Calculated properties

| Compound | Space group | System | Functional | Remark | Isotropic ⁷³Ge hyperfine coupling a [MHz] | Axial ⁷³Ge hyperfine coupling b (A∥ = a + 2b) [MHz] |
|---|---|---|---|---|---|---|
| diamond-cubic germanium | Fd-3m, #227 | interstitial vanadium atom, at the measured lattice, charge +1, spin 2, about Td symmetry, nucleus: Ge with 4 Ge at 2.43 to 2.45 Å, 5.01 Å from the atom with the most spin, mean of 4 alike | r²SCAN on HSE06 geometries | a mean over unlike nuclei or directions; the isotropic part lacks core polarization | -4.25 | -0.02 |
| zinc-blende Si0.5Ge0.5 | - | substitutional Cr on the Si site (Cr_{Si}), an ordered alloy, charge 0, spin 1, about Td symmetry, nucleus: Ge with 4 Si at 2.40 Å, 6.05 Å from the atom with the most spin, mean of 12 alike | HSE06 | may be spin-contaminated; the isotropic part lacks core polarization | 1.92 | 0.59 |
| rutile germanium dioxide | P42/mnm, #136 | substitutional Fe on the Ge site (Fe_{Ge}), charge +1, spin 3/2, about D2h symmetry, nucleus: Ge with 6 O at 1.86 to 1.90 Å, 2.89 Å from the atom with the most spin, mean of 2 alike | PBEsol on HSE06 geometries | not a gapped ground state in this method; the isotropic part lacks core polarization | -1.71 | -0.23 |